Calculated properties

## Hg₂Zn₅S₇ (space group R3m)
r2SCAN results
elastic stiffness constant C13: 47.07 GPa
elastic stiffness constant C33: 140.1 GPa
elastic stiffness constant C44: 21.84 GPa
Poisson's ratio (Voigt–Reuss–Hill average): 0.333
polycrystalline longitudinal elastic wave velocity vl: 4.463 km s⁻¹
transverse sound velocity vt of the polycrystalline aggregate: 2.231 km s⁻¹

## SrIn₂O₄ (space group I4/mmm)
r2SCAN+D3(BJ) results
elastic stiffness constant C13: 89.24 GPa
elastic stiffness constant C33: 325.4 GPa
elastic stiffness constant C44: 37.64 GPa
Poisson's ratio (Voigt–Reuss–Hill average): 0.312
polycrystalline longitudinal elastic wave velocity vl: 5.622 km s⁻¹
transverse sound velocity vt of the polycrystalline aggregate: 2.938 km s⁻¹

## CuLi₂IrH₆ (space group P3̄m1)
PBEsol results
elastic stiffness constant C13: 0.67 GPa
elastic stiffness constant C33: 230.0 GPa
elastic stiffness constant C44: 0.83 GPa
Poisson's ratio (Voigt–Reuss–Hill average): 0.327

## PrAgAl₃ (space group I4mm)
r2SCAN results
elastic stiffness constant C13: 58.35 GPa
elastic stiffness constant C33: 115.6 GPa
elastic stiffness constant C44: 53.16 GPa
largest atomic spin magnetic moment: 2.185 Bohr magnetons
Poisson's ratio (Voigt–Reuss–Hill average): 0.252
polycrystalline longitudinal elastic wave velocity vl: 5.068 km s⁻¹

## Li₄ZrS₄ (space group I4̄2m)
WC results
elastic stiffness constant C13: 16.53 GPa
elastic stiffness constant C33: 24.63 GPa
elastic stiffness constant C44: 9.04 GPa
Poisson's ratio (Voigt–Reuss–Hill average): 0.288
polycrystalline longitudinal elastic wave velocity vl: 4.368 km s⁻¹
transverse sound velocity vt of the polycrystalline aggregate: 2.385 km s⁻¹

## HgTa₂O₆ (space group P4₂/mnm)
BEEF-vdW results
elastic stiffness constant C13: 135.8 GPa
elastic stiffness constant C33: 286.3 GPa
elastic stiffness constant C44: 40.31 GPa
Poisson's ratio (Voigt–Reuss–Hill average): 0.342
polycrystalline longitudinal elastic wave velocity vl: 5.236 km s⁻¹
transverse sound velocity vt of the polycrystalline aggregate: 2.565 km s⁻¹

## ZnIn₂Se₄ (space group P4̄2m)
HSE06 results
elastic stiffness constant C13: 28.36 GPa
elastic stiffness constant C33: 51.83 GPa
elastic stiffness constant C44: 29.15 GPa
Poisson's ratio (Voigt–Reuss–Hill average): 0.264
polycrystalline longitudinal elastic wave velocity vl: 3.522 km s⁻¹
transverse sound velocity vt of the polycrystalline aggregate: 1.996 km s⁻¹

## YAgSe₂ (space group P4̄2₁m)
PBEsol results
elastic stiffness constant C13: 43.85 GPa
elastic stiffness constant C33: 76.38 GPa
elastic stiffness constant C44: 30.23 GPa
Poisson's ratio (Voigt–Reuss–Hill average): 0.288
polycrystalline longitudinal elastic wave velocity vl: 3.908 km s⁻¹
transverse sound velocity vt of the polycrystalline aggregate: 2.131 km s⁻¹

## Mn₄GeTe₅ (space group R3̄m)
PBEsol results
remark: not the ground state
elastic stiffness constant C13: 29.19 GPa
elastic stiffness constant C33: 72.89 GPa
elastic stiffness constant C44: 42.69 GPa
largest atomic spin magnetic moment: 4.167 Bohr magnetons
Poisson's ratio (Voigt–Reuss–Hill average): 0.208
polycrystalline longitudinal elastic wave velocity vl: 3.548 km s⁻¹

## Ta₄ZrFe₅ (space group P4/mmm), at p = 6 GPa
r2SCAN results
elastic stiffness constant C13: 146.7 GPa
elastic stiffness constant C33: 355.5 GPa
elastic stiffness constant C44: 76.53 GPa
largest atomic spin magnetic moment: 1.488 Bohr magnetons
Poisson's ratio (Voigt–Reuss–Hill average): 0.323
polycrystalline longitudinal elastic wave velocity vl: 5.116 km s⁻¹

## Al₂SnTe (space group I4̄2d)
r2SCAN results
elastic stiffness constant C13: 33.79 GPa
elastic stiffness constant C33: 72.73 GPa
elastic stiffness constant C44: 33.13 GPa
Poisson's ratio (Voigt–Reuss–Hill average): 0.262
polycrystalline longitudinal elastic wave velocity vl: 4.465 km s⁻¹
transverse sound velocity vt of the polycrystalline aggregate: 2.535 km s⁻¹

## YTlSeTe (space group P6̄m2)
PBEsol results
elastic stiffness constant C13: 27.72 GPa
elastic stiffness constant C33: 72.25 GPa
elastic stiffness constant C44: 25.43 GPa
Poisson's ratio (Voigt–Reuss–Hill average): 0.266
polycrystalline longitudinal elastic wave velocity vl: 3.187 km s⁻¹
transverse sound velocity vt of the polycrystalline aggregate: 1.798 km s⁻¹

## Al₃P₂As (space group P3m1)
LDA results
elastic stiffness constant C13: 45.88 GPa
elastic stiffness constant C33: 163.9 GPa
elastic stiffness constant C44: 39.71 GPa
Poisson's ratio (Voigt–Reuss–Hill average): 0.275
empirical-model Hv: 6.816 GPa
polycrystalline longitudinal elastic wave velocity vl: 7.088 km s⁻¹

## TiMnIrRu (space group P4₂/mmc)
r2SCAN results
elastic stiffness constant C13: 174.4 GPa
elastic stiffness constant C33: 347.3 GPa
elastic stiffness constant C44: 136.9 GPa
largest atomic spin magnetic moment: 3.741 Bohr magnetons
Poisson's ratio (Voigt–Reuss–Hill average): 0.285
polycrystalline longitudinal elastic wave velocity vl: 5.709 km s⁻¹

## Ru₂NiAl (space group P4/mmm)
PBEsol results
elastic stiffness constant C13: 206.9 GPa
elastic stiffness constant C33: 333.5 GPa
elastic stiffness constant C44: 177.9 GPa
Poisson's ratio (Voigt–Reuss–Hill average): 0.291
polycrystalline longitudinal elastic wave velocity vl: 6.562 km s⁻¹
transverse sound velocity vt of the polycrystalline aggregate: 3.562 km s⁻¹

## Yb₂PdPtSb₂ (space group P4̄m2)
PBEsol results
remark: doubtful
elastic stiffness constant C13: 64.97 GPa

## MgCd₃Zn₂Te₆ (space group P3m1)
PBEsol results
elastic stiffness constant C13: 28.29 GPa
elastic stiffness constant C33: 78.91 GPa
elastic stiffness constant C44: 12.17 GPa
Poisson's ratio (Voigt–Reuss–Hill average): 0.341
polycrystalline longitudinal elastic wave velocity vl: 3.390 km s⁻¹
transverse sound velocity vt of the polycrystalline aggregate: 1.666 km s⁻¹

## MoRuAl (space group P-6m2)
r2SCAN results
elastic stiffness constant C13: 103.5 GPa
elastic stiffness constant C33: 441.1 GPa
elastic stiffness constant C44: 47.87 GPa
Poisson's ratio (Voigt–Reuss–Hill average): 0.354
polycrystalline longitudinal elastic wave velocity vl: 6.212 km s⁻¹
transverse sound velocity vt of the polycrystalline aggregate: 2.950 km s⁻¹

## Ag₂Ni₅ (space group I4/mmm)
PBEsol results
elastic stiffness constant C13: 160.1 GPa
elastic stiffness constant C33: 207.6 GPa
elastic stiffness constant C44: 86.69 GPa
largest atomic spin magnetic moment: 0.636 Bohr magnetons
Poisson's ratio (Voigt–Reuss–Hill average): 0.345
polycrystalline longitudinal elastic wave velocity vl: 5.148 km s⁻¹

## Co₃Al₃Si (space group R3̄m)
HSE06 results
elastic stiffness constant C13: 90.09 GPa
elastic stiffness constant C33: 311.2 GPa
elastic stiffness constant C44: 90.31 GPa
largest atomic spin magnetic moment: 0.663 Bohr magnetons
Poisson's ratio (Voigt–Reuss–Hill average): 0.258
polycrystalline longitudinal elastic wave velocity vl: 7.418 km s⁻¹

## Lu₂SnSe (space group R3̄m)
HISS results
elastic stiffness constant C13: 42.05 GPa
elastic stiffness constant C33: 109.3 GPa
elastic stiffness constant C44: 52.99 GPa
Poisson's ratio (Voigt–Reuss–Hill average): 0.247
polycrystalline longitudinal elastic wave velocity vl: 3.526 km s⁻¹
transverse sound velocity vt of the polycrystalline aggregate: 2.045 km s⁻¹

## Mg₂TiCd (space group P4/mmm)
r2SCAN results
elastic stiffness constant C13: 51.03 GPa
elastic stiffness constant C33: 93.96 GPa
elastic stiffness constant C44: 57.03 GPa
Poisson's ratio (Voigt–Reuss–Hill average): 0.325

## GaAl₄P₂As₃ (space group R3m)
PBEsol results
elastic stiffness constant C13: 40.20 GPa
elastic stiffness constant C33: 152.0 GPa
elastic stiffness constant C44: 37.44 GPa
Poisson's ratio (Voigt–Reuss–Hill average): 0.267
empirical-model Hv: 6.447 GPa
polycrystalline longitudinal elastic wave velocity vl: 6.170 km s⁻¹

## Sc₂TeSe (space group P4/mmm)
PBEsol results
elastic stiffness constant C13: 20.14 GPa
elastic stiffness constant C33: 196.8 GPa
elastic stiffness constant C44: 16.04 GPa
Poisson's ratio (Voigt–Reuss–Hill average): 0.308
polycrystalline longitudinal elastic wave velocity vl: 4.745 km s⁻¹
transverse sound velocity vt of the polycrystalline aggregate: 2.498 km s⁻¹

## Fe₅Pt₄Mn (space group P4/mmm)
PBEsol results
elastic stiffness constant C13: 152.1 GPa
elastic stiffness constant C33: 252.1 GPa
elastic stiffness constant C44: 131.6 GPa
largest atomic spin magnetic moment: 2.989 Bohr magnetons
Poisson's ratio (Voigt–Reuss–Hill average): 0.288
polycrystalline longitudinal elastic wave velocity vl: 4.895 km s⁻¹

## Nb₅CoZn₄ (space group P4/mmm)
r2SCAN results
elastic stiffness constant C13: 121.0 GPa
elastic stiffness constant C33: 213.5 GPa
elastic stiffness constant C44: 114.2 GPa
largest atomic spin magnetic moment: 1.483 Bohr magnetons
Poisson's ratio (Voigt–Reuss–Hill average): 0.302
polycrystalline longitudinal elastic wave velocity vl: 5.398 km s⁻¹

## B₄P₃Bi (space group I4̄2m)
SOGGA11 results
elastic stiffness constant C13: 82.33 GPa
elastic stiffness constant C33: 277.1 GPa
elastic stiffness constant C44: 144.4 GPa
Poisson's ratio (Voigt–Reuss–Hill average): 0.170
polycrystalline longitudinal elastic wave velocity vl: 7.576 km s⁻¹
transverse sound velocity vt of the polycrystalline aggregate: 4.775 km s⁻¹

## Ga₄AlBN₆ (space group R3)
PBEsol results
elastic stiffness constant C13: 103.8 GPa
elastic stiffness constant C33: 410.4 GPa
elastic stiffness constant C44: 111.8 GPa
Poisson's ratio (Voigt–Reuss–Hill average): 0.250
empirical-model Hv: 18.96 GPa
polycrystalline longitudinal elastic wave velocity vl: 8.305 km s⁻¹

## Co₇Ga (space group I4/mmm)
PBEsol results
elastic stiffness constant C13: 196.6 GPa
elastic stiffness constant C33: 299.3 GPa
elastic stiffness constant C44: 129.3 GPa
largest atomic spin magnetic moment: 1.560 Bohr magnetons
Poisson's ratio (Voigt–Reuss–Hill average): 0.325
polycrystalline longitudinal elastic wave velocity vl: 6.135 km s⁻¹

## MgAlAsSe (space group R3m)
r2SCAN results
elastic stiffness constant C13: 34.01 GPa
elastic stiffness constant C33: 116.8 GPa
elastic stiffness constant C44: 21.40 GPa
Poisson's ratio (Voigt–Reuss–Hill average): 0.301
polycrystalline longitudinal elastic wave velocity vl: 5.330 km s⁻¹
transverse sound velocity vt of the polycrystalline aggregate: 2.846 km s⁻¹

## CsBiS₂ (space group R3m)
LDA results
elastic stiffness constant C13: 31.39 GPa
elastic stiffness constant C33: 87.82 GPa
elastic stiffness constant C44: 26.16 GPa
Poisson's ratio (Voigt–Reuss–Hill average): 0.283
polycrystalline longitudinal elastic wave velocity vl: 3.636 km s⁻¹
transverse sound velocity vt of the polycrystalline aggregate: 2.001 km s⁻¹

## Ti2WFe3 (space group P4/mmm)
PBEsol results
elastic stiffness constant C13: 181.3 GPa
elastic stiffness constant C33: 349.4 GPa
elastic stiffness constant C44: 88.89 GPa
largest atomic spin magnetic moment: 0.961 Bohr magnetons
Poisson's ratio (Voigt–Reuss–Hill average): 0.324
polycrystalline longitudinal elastic wave velocity vl: 5.809 km s⁻¹